crystal	space group	functional	ionization energy [eV]
AsF5(10-10) surface	P6_3/mmc	r2SCAN+rVV10	10.6